RuTlKO₄ in P1̄, #2 by r²SCAN+rVV10 → E_f -1.23 eV/atom
Zn₂Au₂LaCa in P3̄m1, #164 by r²SCAN → E_f -0.67 eV/atom
Zn₉Ni₃La in C2/m, #12 by r²SCAN → E_f -0.26 eV/atom
ReAcO₄F₂ in P1, #1 by r²SCAN → E_f -2.91 eV/atom
Zr5Rh4Zn in P4/mmm by r²SCAN → E_f -0.70 eV/atom
CuC₂N₈·H₂O in C2/c, #15 by r²SCAN → E_f 0.10 eV/atom
IrCo₄Ti in F4̄3m, #216 by r²SCAN → E_f -0.24 eV/atom
CuMgSe₂O₆ in C2/m, #12 by r²SCAN+U → E_f -1.34 eV/atom